DFT results

We ran optB88-vdW//rev-vdW-DF2 on the H-transfer step from adsorbed CH₃CNC to the Ru(0001) surface, CH₃CNC* → CH₂CNC* + H* (remark: not checked against measurements) and found that its reaction energy for separately adsorbed reactants and products is -0.16 eV.

We ran optB88-vdW//rev-vdW-DF2 on Ta(HI)NI* decomposition to TaNI* and HI* over the N-terminated (101̄1) facet of epsilon-TaN (remark: this method puts whole depositions too far uphill) and found that its reaction energy for separately adsorbed reactants and products is -0.19 eV.

When the reaction SiHBr3* → SiHBr2* + Br* on Si-terminated C49-TiSi2(021) (axes a < c < b) is calculated with rev-vdW-DF2 (remark: not checked against measurements), the reaction energy for separately adsorbed reactants and products is -1.45 eV.

When the reaction cyclo[CCHCHCHCH]* → CHCHCHCHC* on Si-terminated ZrSi2(021) (axes c < a < b) is calculated with optB88-vdW//rev-vdW-DF2 (remark: not checked against measurements), the reaction energy for separately adsorbed reactants and products is 0.32 eV.